1. Mg6SnO8 [Fm-3m], (001)-plane biaxial strain: +0.75%: r2SCAN meta-GGA mean electron effective mass 0.36 m_e